transition-state theory on r²SCAN+rVV10 predicts that the reaction Ru(tmm)(CO)3 → Ru(tmm)(CO)2* + CO* (Ru(tmm)(CO)3 = tricarbonyl(trimethylenemethane)ruthenium) at a full inhibitor layer of isopropanol (bound by iPrOH → C3H7O* + ½ H2; 3.8 per nm²) on clean ruthenium (0001) surface (A = 1.57 nm², P = 10 Pa) (remark: not checked against measurements; from a constrained structure, not a true saddle; the inhibitors move aside, over an unknown barrier; the rate leaves out the wait in a deeper state, so may be far too fast; the top may be a constrained point on the way into the layer; with estimated vibrations) has a log10 of the attempt frequency for reaction from the adsorbed state in s⁻¹ at 250 °C of 12.8 and a decadic logarithm of the rate coefficient in s⁻¹ for reaction out of the adsorbed state at 250 °C of 3.8.

transition-state theory on r²SCAN+rVV10 predicts that the reaction O-H* + Ru(EtCp)2 → O-Ru(EtCp)* + EtCpH (Ru(EtCp)2 = bis(ethylcyclopentadienyl)ruthenium) at a full inhibitor layer of butylphosphonic acid (bound by BuPO3H2 + OH* → PC4H10O3* + H2O; 0.7 per nm²) on amorphous SiO2 with a methylated surface, used as a model of SiOCH, having 2.8 Si-CH3 and 1.4 OH per square nanometer (A = 1.45 nm², P = 10 Pa) (remark: not checked against measurements; one patch of a glass that a learned potential made; the slab may have a lower form; with estimated vibrations) has a log10 of the attempt frequency for reaction from the adsorbed state in s⁻¹ at 250 °C of 13.2 and a decadic logarithm of the rate coefficient in s⁻¹ for reaction out of the adsorbed state at 250 °C of -11.1.